Computed values

NbCoMo$_4$ (Cmm2, orthorhombic) (+2.4% biaxial strain in the (001) plane) was studied in PET-MAD-S 1.6 (machine-learned potential), where its average volume per atom equals 16 Å^3/atom. Within MACE-MPA-0 (machine-learned potential), Hf2InN (R-3m) is found to have an elastic tensor component C$_{44}$ of 58.35 GPa, a Hill-averaged Poisson ratio of 0.299, an isotropic aggregate V$_P$ of 4.328 km s⁻¹, an aggregate shear-wave velocity V$_S$ of 2.316 km s⁻¹ and a Debye characteristic temperature from elastic data of 300.9 K.